First-principles data

S in place of N at the 180° domain wall on (10-10) in wurtzite AlN, the zigzag inversion boundary IDB*, charge +1, one defect per 93 Å² of wall, wall moving held flat; PBEsol on r2SCAN+rVV10 geometries (remark: not checked against measurements); clean-wall barrier for an equal wall area: 2.868 eV
oxygen vacancy point defect sitting on the 180° wall between ferroelectric domains, wall plane (100), in the tetragonal phase of BaTiO3, with a and b clamped to SrTiO3, charge +2, defect at (0.5, 0, 0.5) of the non-polar parent's cell, one defect per 65 Å² of wall, wall moving held flat; PBEsol on r2SCAN+rVV10 geometries (remark: not checked against measurements); clean-wall barrier for an equal wall area: 0.307 eV
Ga dopant on the Zn sublattice at the (11-20)-plane 180° domain wall in wurtzite ZnO, the armchair inversion boundary, charge +1, one defect per 116 Å² of wall, wall moving held flat; r2SCAN on r2SCAN+rVV10 geometries (remark: not checked against measurements); clean-wall barrier for an equal wall area: 0.966 eV
Sc in place of Al paired with O in place of N at the 180° domain wall on (10-10) in wurtzite AlN, the zigzag inversion boundary IDB*, charge +1, defect at (0.333, 0.667, 0) and (0.333, 0.667, -0.5) of the non-polar parent's cell, one defect per 93 Å² of wall, wall moving held flat; r2SCAN+rVV10 (remark: not checked against measurements); clean-wall barrier for an equal wall area: 3.109 eV
Y on the Hf sublattice at the 180° domain boundary on (010) in polar orthorhombic Hf0.5Zr0.5O2 (Pca2_1, No. 29), with the tetragonal pattern kept and the polar layers in register, cations ordered in planes that alternate along c, at -2% biaxial strain across the polar axis, charge -1, defect at (0, 0, 0) of the non-polar parent's cell, one defect per 53 Å² of wall, wall moving with oxygen staying in its cation tetrahedron; PBEsol on r2SCAN+rVV10 geometries (remark: not checked against measurements); clean-wall barrier for an equal wall area: 0.130 eV
Al_Hf–V_O pair at the 180° (110) DW in polar o-phase Hf0.5Zr0.5O2 (Pca2_1), with the tetragonal pattern reversed and the polar layers in register, cations ordered in planes that alternate along c, charge +1, defect at (0, 0, 0) and (0.25, -0.25, 0.25) of the non-polar parent's cell, 3-fold O site, one defect per 74 Å² of wall, wall moving with oxygen crossing the cation plane; PBEsol on r2SCAN+rVV10 geometries (remark: not checked against measurements; depends on the cell's width); clean-wall barrier for an equal wall area: 0.256 eV
O in place of N at the 180° domain wall on (10-10) in wurtzite AlN, the zigzag inversion boundary IDB*, charge +1, one defect per 185 Å² of wall, wall moving held flat; LDA on r2SCAN+rVV10 geometries (remark: not checked against measurements); clean-wall barrier for an equal wall area: 5.791 eV
N on the O sublattice at the 180° domain boundary on (010) in polar orthorhombic Hf0.5Zr0.5O2 (Pca2_1, No. 29), with the tetragonal pattern reversed and the polar layers in register, which is locally Pbca, cations ordered in planes that alternate along c, at +1% biaxial strain across the polar axis, charge -1, defect at (0.25, 0.75, 0.25) of the non-polar parent's cell, 3-fold O site, one defect per 53 Å² of wall, wall moving with oxygen crossing the cation plane; LDA on r2SCAN+rVV10 geometries (remark: not checked against measurements); clean-wall barrier for an equal wall area: 0.783 eV
Y in place of Hf at the 180° domain wall on (110) in polar orthorhombic (Pca21) HfO2, with the tetragonal pattern reversed and the polar layers in register, charge -1, defect at (0, 0, 0) of the non-polar parent's cell, one defect per 73 Å² of wall, wall moving with oxygen crossing the cation plane; HSE06 on r2SCAN+rVV10 geometries (remark: not checked against measurements; depends on the cell's width); clean-wall barrier for an equal wall area: 0.308 eV
O-bound H⁺ at the 180° DW on (010) in o-HfO2 (Pca2_1), with the tetragonal pattern reversed and the polar layers in register, which is locally Pbca, charge +1, defect at (0.25, 0.75, 0.25) of the non-polar parent's cell, 3-fold O site, one defect per 53 Å² of wall, wall moving with oxygen staying in its cation tetrahedron; HSE06 on r2SCAN+rVV10 geometries (remark: not checked against measurements); clean-wall barrier for an equal wall area: 1.934 eV
Sc in place of Al paired with a vacancy of N at the 180° domain wall on (10-10) in wurtzite AlN, the zigzag inversion boundary IDB*, charge +1, defect at (0.333, 0.667, 0) and (-0.333, 0.333, 0) of the non-polar parent's cell, one defect per 93 Å² of wall, wall moving held flat; PBEsol on r2SCAN+rVV10 geometries (remark: not checked against measurements); clean-wall barrier for an equal wall area: 2.868 eV
Sr_Hf–V_O pair at the 180° (100) DW in polar o-phase HfO2 (Pca2_1), with the tetragonal pattern reversed and the polar layers in register, charge 0, defect at (0, 0, 0) and (0.25, -0.25, 0.25) of the non-polar parent's cell, 3-fold O site, one defect per 51 Å² of wall, wall moving with oxygen crossing the cation plane; r2SCAN+rVV10 (remark: not checked against measurements); clean-wall barrier for an equal wall area: 0.097 eV
Si dopant on the Al sublattice at the (10-10)-plane 180° domain wall in wurtzite AlN, the zigzag inversion boundary IDB*, at +4% biaxial strain across the polar axis, charge +1, one defect per 94 Å² of wall, wall moving held flat; r2SCAN+rVV10 (remark: not checked against measurements); clean-wall barrier for an equal wall area: 2.007 eV
Sr in place of Hf at the 180° domain wall on (100) in polar orthorhombic (Pca21) Hf0.5Zr0.5O2, with the tetragonal pattern reversed and the polar layers in register, cations ordered in planes that alternate along c, charge -2, defect at (0, 0, 0) of the non-polar parent's cell, one defect per 51 Å² of wall, wall moving with oxygen crossing the cation plane; r2SCAN+rVV10 (remark: not checked against measurements); clean-wall barrier for an equal wall area: 0.112 eV
Ti-site Mg dopant–oxygen vacancy complex at the 180° (100) domain wall in tetragonal PbTiO3, with a and b clamped to SrTiO3, charge 0, defect at (0.5, 0.5, 0.5) and (0.5, 0.5, 0) of the non-polar parent's cell, one defect per 65 Å² of wall, wall moving held flat; r2SCAN+rVV10 (remark: not checked against measurements); clean-wall barrier for an equal wall area: 0.317 eV
V_O at the 180° domain wall parallel to (100) in the polar orthorhombic Pca2₁ phase of Hf0.5Zr0.5O2, with the tetragonal pattern reversed and the polar layers in register, cations ordered in planes that alternate along c, charge +1, defect at (0.25, 0.75, 0.25) of the non-polar parent's cell, 3-fold O site, one defect per 51 Å² of wall, wall moving with oxygen crossing the cation plane; PBEsol on r2SCAN+rVV10 geometries (remark: not checked against measurements); clean-wall barrier for an equal wall area: 0.116 eV